formula, space group, functional, ε_inf, index of refraction, Δn, below-bandgap Fresnel reflectance, electronic contribution to the polarizability [Å³ per formula unit]
Ag3PS4, P-43n, HSE06, 6.06, 2.46, 0.000, 0.178, 24.9